[DFT (r2SCAN)] Pt3Ge (I4/mcm), (2 1 1) facet: work function = 5.20 eV
[DFT (r2SCAN)] BiCuO2 (P21/m): shear modulus = 22 GPa, Young's modulus = 58 GPa
[hybrid DFT (HSE06)] AgCuCdSnSe4 (I-4): calculated least direct gap = 0.60 eV, calculated band gap with spin-orbit coupling = 0.51 eV
[r²SCAN+rVV10] Hg2InBi5 (Cm): shear modulus = 8 GPa, Young's modulus = 21 GPa
[DD-r²SCANH with spin-orbit coupling] alpha-molybdenum ditelluride: calculated band gap = 1.05 eV; vs measured: band gap = 1.0 eV (indirect, bulk)
[DFT (r2SCAN)] LaBi3TeO8 (Cm): volume = 17.5 Å³ per atom
[hybrid DFT (HSE06)] Y3AlO6 (Cmc21): magnetic moment = 0.00 μB per atom
[DFT (r2SCAN)] Ta3Si (I-4): density = 14.09 g/cm³, energy above competing phases = 27 meV/atom, cohesive energy = 7.59 eV/atom, states at Fermi level = 0.52 per eV per atom; vs measured: Ta3Si (PTi3 type, P42/n): density = 14.11 g/cm³